r²SCAN predicts that an O atom (bonded to 2 Ga and 1 Zn; 2.80 Å from the defect) at interstitial H (charge -1; as H on metal; nearest metals In at 1.7 Å, Zn at 2.5 Å, Ga at 2.7 Å, Ga at 2.7 Å and Ga at 3.6 Å) in a-InGaZnO4 (cooling rate 3 K/ps) (remark: not checked against measurements; a learned potential made the glass; usually not the lowest form at this charge; includes a lasting rearrangement of the glass; without the cell's charged background, about 0.2 eV higher per unit of positive charge; with the core hole its sign may differ) has an O 1s binding energy shift in the initial-state approximation, relative to the O mean in the pristine film of -0.08 eV and an O 1s binding energy shift without final-state effects, relative to the same atom in the absence of the defect of -0.04 eV.